formula & space group & case & method & remark & result \\
\hline
excess Mg atom in non-crystalline Ta$_2$O$_5$ & - & E$_F$ at midgap & PBEsol on r2SCAN geometries & not checked against measurements; a learned potential made the glass & most stable charge state 2 e \\
added Co atom in hydrogenated amorphous silicon carbide with 42% H (SiC:H) & - & E$_F$ at midgap & PBEsol on r2SCAN geometries & not checked against measurements; the glass is a bond-switching model & most stable charge state 0.00 e \\
excess Al atom in non-crystalline Si$_2$N$_2$O & - & E$_F$ at midgap & r2SCAN+rVV10 on r2SCAN geometries & not checked against measurements; a learned potential made the glass; the guest binds to a flaw of the glass in some cells & most stable charge state 1 e \\
interstitial Ru in a-C:H (36 at.% H) & - & E$_F$ at midgap & HSE06 on r2SCAN geometries & not checked against measurements; the glass is a bond-switching model & most stable charge state 0.00 e \\
Si (silicon) & Fd$\bar{3}$m & substitutional Ga on the Si site at the interstitial-type Frank partial dislocation, Burgers vector 1/3⟨111⟩, line along ⟨110⟩, fault plane (111), core structure: 5/7 ring, with every atom fourfold, one defect per 15.4 Å of line & HSE06 on r2SCAN geometries & not checked against measurements & most stable charge state (at the core, Fermi level at mid-gap) -1 e; most stable charge state (in the bulk, Fermi level at mid-gap) -1 e; transition level above the bulk valence band (+1/0, at the core) 0.43 eV; transition level above the bulk valence band (0/-1, at the core) 0.48 eV \\
GaN (gallium nitride) & P6$_3$mc & sulfur on the nitrogen sublattice at a threading screw dislocation with b = [0001], screw dislocation, b = [0001], line parallel to b, lowest-energy core configuration found, 1 defect per 10.4 Å of dislocation length & HSE06 on r2SCAN geometries & not checked against measurements & most stable charge state (at the core, Fermi level at mid-gap) 1 e; most stable charge state (in the bulk, Fermi level at mid-gap) 1 e; transition level above the bulk valence band (+1/-1, at the core) 2.79 eV \\
excess Al atom in non-crystalline Ta$_3$N$_5$ & - & E$_F$ at midgap & r2SCAN & not checked against measurements; a learned potential made the glass & most stable charge state 3 e \\
SiC (silicon carbide) & P6$_3$mc & As_Si at a 30° Si-core Shockley partial on the (0001) basal plane, 4H polytype, Burgers vector 1/3⟨1-100⟩, line along ⟨11-20⟩, glide plane (0001), core structure: glide set, with its core atoms paired along the line, one defect per 12.3 Å of line & HSE06 on r2SCAN geometries & not checked against measurements & most stable charge state (at the core, Fermi level at mid-gap) 1 e; most stable charge state (in the bulk, Fermi level at mid-gap) 1 e \\
an extra K atom in amorphous GeO2 & - & Fermi level at mid-gap & PBEsol on r2SCAN geometries & not checked against measurements; a learned potential made the glass & most stable charge state 1 e \\
excess Al atom in non-crystalline SiO$_2$ & - & E$_F$ at midgap & r2SCAN & not checked against measurements; a learned potential made the glass & most stable charge state 1 e \\
excess Na atom in non-crystalline Y$_2$Si$_2$O$_7$ & - & E$_F$ at midgap & r2SCAN+rVV10 on r2SCAN geometries & not checked against measurements; a learned potential made the glass & most stable charge state 1 e \\
excess Cu atom in non-crystalline TeO$_2$ & - & E$_F$ at midgap & HSE06 on r2SCAN geometries & not checked against measurements; a learned potential made the glass & most stable charge state 1 e \\
an extra Al atom in amorphous GeO2 & - & Fermi level at mid-gap & DD-PBE0 on r2SCAN geometries & not checked against measurements; a learned potential made the glass & most stable charge state 1 e \\
one Al interstitial in porous carbon-doped oxide (SiCOH) with a methyl-to-Si ratio of 2/3 & - & E$_F$ at midgap & r2SCAN & not checked against measurements; the glass is a bond-switching model & most stable charge state 1 e \\
excess Li atom in non-crystalline In$_2$O$_3$ & - & E$_F$ at midgap & DD-PBE0 on r2SCAN geometries & not checked against measurements; a learned potential made the glass & most stable charge state 1 e \\
an extra Cd atom in hydrogenated amorphous silicon nitride (SiN:H) with 20% H & - & Fermi level at mid-gap & PBEsol on r2SCAN geometries & not checked against measurements; the glass is a bond-switching model; no lower charge was tried & most stable charge state 0.00 e \\
excess Ca atom in non-crystalline Si$_4$O$_5$N$_2$ & - & E$_F$ at midgap & HSE06 on r2SCAN geometries & not checked against measurements; a learned potential made the glass; no lower charge was tried & most stable charge state 0.00 e \\
an extra Sn atom in amorphous sp²-bonded BN & - & Fermi level at mid-gap & r2SCAN & not checked against measurements; the glass is a bond-switching model; no lower charge was tried; the guest binds to a flaw of the glass in some cells; an electronic state is unsure & most stable charge state 0.00 e \\
an extra La atom in amorphous SiOCN with 11% H & - & Fermi level at mid-gap & r2SCAN+rVV10 on r2SCAN geometries & not checked against measurements; the glass is a bond-switching model & most stable charge state 1 e \\
one Pb interstitial in porous carbon-doped oxide (SiCOH) with a methyl-to-Si ratio of 2/3 & - & E$_F$ at midgap & PBEsol on r2SCAN geometries & not checked against measurements; the glass is a bond-switching model; a higher charge may be more stable & most stable charge state 1 e \\
one In interstitial in organosilicate glass (SiCOH) with one CH3 per Si & - & E$_F$ at midgap & HSE06 on r2SCAN geometries & not checked against measurements; the glass is a bond-switching model & most stable charge state 1 e \\
an extra Zn atom in hydrogenated amorphous silicon nitride (SiN:H) with 20% H & - & Fermi level at mid-gap & r2SCAN+rVV10 on r2SCAN geometries & not checked against measurements; the glass is a bond-switching model; no lower charge was tried; the guest binds to a flaw of the glass in some cells & most stable charge state 0.00 e \\
excess Mn atom in non-crystalline SiO$_2$ & - & E$_F$ at midgap & DD-PBE0 on r2SCAN geometries & not checked against measurements; a learned potential made the glass & most stable charge state 2 e \\
Ge (germanium) & Fd$\bar{3}$m & Cu on an interstitial site at the 90° Lomer dislocation, Burgers vector 1/2⟨110⟩, line along ⟨110⟩, glide plane (001), core structure: 5/7 ring, one defect per 16.1 Å of line & HSE06 on r2SCAN geometries & not checked against measurements; an electronic state is unsure; the crystal between the cell's cores is strongly sheared & most stable charge state (at the core, Fermi level 12% of the way up the gap) 1 e; most stable charge state (in the bulk, Fermi level 12% of the way up the gap) 1 e \\